Task: estimate the GGA-PBEsol result for the band of the C-C stretch of CH bonded to two C and Ru (mixed with the bend of CH bonded to two C and Ru; the higher in wavenumber of 2 such; 2 modes per cell) at the reacting site after the step O-H* + RuCp2 → O-Ru(C5H5)* + CpH on (101) surface of α-cristobalite SiO2 with 4.9 Q³ silanols/nm² (1.6 nm² cell) (remark: not checked against measurements; the product may have lower forms; rough, from few k-points).
Answer: infrared intensity (per cell, summed over both in-plane directions) 2.1 km/mol